Simulation summary

* tetragonal Fe<sub>2</sub>TlS<sub>2</sub> (I4/mmm, No. 139), neutral S-on-Tl antisite defect, 25-atom supercell, elemental reference states: DFT-PBEsol E<sub>f</sub> 1.00 eV
* (001) tetragonal AgCu surface (P4/nmm, No. 129), film thickness 14.0 Å: r²SCAN+D3(BJ) DOS within ~0.2 eV of E<sub>F</sub> 0.279 states/eV per atom
* monoclinic Nb<sub>2</sub>Pt<sub>2</sub>S<sub>6</sub>TeSe (Cm, No. 8): r²SCAN+D3(BJ) average distance d<sub>avg</sub> from Se to the 4 nearest atoms 2.752 Å, average distance d<sub>avg</sub> from Te to the 4 nearest atoms 2.841 Å
* tetragonal MgTl<sub>2</sub>SnS<sub>4</sub> (I-42m, No. 121), Ga on the Sn site, on 1 of 4 sublattice sites: hybrid DFT (HSE06) theoretical largest gap near E<sub>F</sub> 1.298 eV, theoretical ε(lowest unoccupied) − ε(highest occupied) 0.000 eV
* (10-10) trigonal PtB surface (P-3m1, No. 164), film thickness 15.9 Å: MS-B86bl (remark: doubtful: it includes the strain energy of another functional's geometry) specific surface energy 1.60 J/m^2
* PdTa2S4Te2 (C2/m): MACE-MPA-0 (machine-learned potential) (remark: doubtful: it includes the strain energy of another functional's geometry) enthalpy of formation -0.68 eV/atom
* ScHf<sub>3</sub>Pt<sub>2</sub>, thin film exposing the (110) face, thickness ≈ 8 Å, indices referred to the ordered cell: DFT-PBEsol work function Φ 3.39 eV
* (010) orthorhombic Ti<sub>3</sub>Pt<sub>2</sub>NiGe<sub>3</sub> surface (Imm2, No. 44), film thickness 12.3 Å: DFT-PBEsol specific surface energy 2.13 J/m^2